Calculated properties

## In1 La6 Sn1 (P4/mmm)
DFT (r2SCAN) results
nearest-neighbour La–La distance: 3.57 Å
d_NN(La–Sn): 3.57 Å
d_NN(La–In): 3.58 Å

## MgMnB4 (Cmmm)
DFT (r2SCAN) results
N(E_F): 0.088 per eV per atom

## Al2 Mg1 Sr1 (Cmcm)
DFT (r2SCAN) results
hyperbolic window width: 0.00 eV
mean interband ε″ (800–2500 nm): 38

## Au14 Bi1 Ca3 (P3m1)
DFT (r2SCAN) results
5d orbital population per Au atom (occupied states): 9.8
centroid of the occupied Au 5d PDOS (E_F = 0): -4.51 eV
6s orbital population per Bi atom (occupied states): 1.9
centroid of the occupied Bi 6s PDOS (E_F = 0): -10.85 eV
6p orbital population per Bi atom (occupied states): 3.9
centroid of the occupied Bi 6p PDOS (E_F = 0): -2.71 eV